Calculated properties

formula; space group; system; method; remark; result
GeOSe; P21/c; -; r2SCAN+rVV10; -; ΔHf -1.00 eV per atom
LiInRh4O8; F-43m; -; r²SCAN; -; "electron Fröhlich parameter αe 0.510; Eb (electron polaron) 31 meV; electron-polaron mass m_pol 0.57 m_e; αh 1.14; polaron binding energy Ep (holes) 71 meV; polaron effective mass mp* (holes) 3.2 m_e"
Ba2SrSeO6; Fm-3m; at 300 K; r²SCAN; -; "cutoff frequency for 50% of the phonon heat transport in 100 nm grains 99 cm-1; cutoff frequency for 90% of the phonon heat transport in 100 nm grains 305 cm-1"
TaF5; C2/m; -; r2SCAN+rVV10; -; "mean on-site force constant Φii of Ta 757 N/m; mean on-site force constant Φii of F 181 N/m"
Gd4Zr3O12; P1; -; r2SCAN and HSE06; signs depend on the cell's orientation; "piezo coefficient d21 -2.4 pC/N; piezo coefficient d22 0.7 pC/N; piezo coefficient d23 5.1 pC/N; piezo coefficient d24 -6.4 pC/N; piezo coefficient d25 -3.2 pC/N; piezo coefficient d26 -2.3 pC/N"
Sr3B2S6; C2/c; for T = 300 K; r²SCAN; -; "κph ∥ a 1.8 W/m-K; lattice thermal conductivity along [010] 1.5 W/m-K; κL along c 1.4 W/m-K"
KBa4Sb3O; I4/mcm; for T = 300 K; r2SCAN+rVV10; -; "cutoff frequency for 50% of the phonon heat transport in 100 nm grains 39 cm-1; cutoff frequency for 90% of the phonon heat transport in 100 nm grains 134 cm-1"
B2 NdTl; -; -; r²SCAN; -; "highest phonon frequency ω_max 136 cm-1; phonon band centre 73 cm-1; Debye temperature from the mean phonon frequency 140 K; width of the largest phonon bandgap 0 cm-1; zero-point vibrational energy (ZPVE) 13.6 meV/atom; heat capacity per unit mass at constant volume and 298 K 0.141 J/(g K)"
AgCu2NbSe4; P-42m; p-type conduction; r2SCAN + SOC; -; "Seebeck coefficient (1e+18 cm⁻³ doping, 300 K) 525 μV/K; Seebeck coefficient (1e+19 cm⁻³ doping, 300 K) 330 μV/K; Seebeck coefficient (1e+20 cm⁻³ doping, 300 K) 158 μV/K; Seebeck coefficient (1e+21 cm⁻³ doping, 300 K) 56 μV/K"
Dion–Jacobson RbPrNb2O7; Imma; -; r²SCAN; "has imaginary modes; without LO-TO splitting"; highest Γ-point phonon frequency 938 cm-1
CuMnAsS4; Imma; for T = 300 K; r²SCAN; "metallic, and in good metals electrons carry most of the heat; the lattice part leaves out scattering by electrons, so may be too high"; "lattice thermal conductivity 3.3 W/m-K; lattice thermal conductivity κ_pure of isotopically pure material 3.3 W/m-K; lattice thermal conductivity including grain-boundary scattering (100 nm grains) 2.2 W/m-K; lattice thermal diffusivity (D_lat) 1.5 mm²/s; volumetric heat capacity at constant volume 2.10 MJ/(m³ K); Cv-weighted anharmonic phonon linewidth as % of frequency 3.9"
Ga4Al2O9; P-3c1; -; r²SCAN; -; "first moment of the normalized gallium partial phonon density of states 242 cm-1; first moment of the normalized aluminum partial phonon density of states 418 cm-1; first moment of the normalized oxygen partial phonon density of states 506 cm-1"
InGa3N4; P3m1; -; r²SCAN; -; "maximum longitudinal piezoelectric coefficient e33* 0.74 C m⁻²; longitudinal d_max 3.1 pC/N; maximum shear piezoelectric coefficient d 5.8 pC/N; hydrostatic d coefficient magnitude 0.3 pC/N; longitudinal piezoelectric g constant maximised over direction 31.4 mV m/N; maximum k_t² 1.5 %"
KZnBe3F9; P-6c2; -; r²SCAN; -; "highest phonon frequency ω_max 993 cm-1; phonon band centre 378 cm-1; Debye temperature from the mean phonon frequency 725 K; width of the largest phonon bandgap 74 cm-1; zero-point vibrational energy (ZPVE) 70.3 meV/atom; heat capacity per unit mass at constant volume and 298 K 0.856 J/(g K)"
MgNiF4; I4_1md; -; r2SCAN+U and HSE06; -; "frequency ω of the strongest infrared-active mode 457 cm-1; IR intensity of the most intense mode 617 km/mol; sum of infrared (IR) band intensities 1458 km/mol; frequency of the highest polar LO mode 590 cm-1"
KCu2NbSe4; Ama2; -; r2SCAN+rVV10 and r2SCAN; -; "elastic stiffness constant C44 10.0 GPa; elastic stiffness constant C55 10.0 GPa; elastic stiffness constant C66 7.3 GPa"